First-principles data

Within r²SCAN+rVV10, RbCaRhCl6 [P312, #149] is found to have an electron effective mass in the ab plane of 10 m₀ and an electron effective mass along c of 5.9 m₀.
Within DFT-r2SCAN, Ba3LuB9O18 [P6_3/m, #176] is found to have an electron effective mass in the ab plane of 0.66 m₀ and an electron effective mass along c of 0.40 m₀.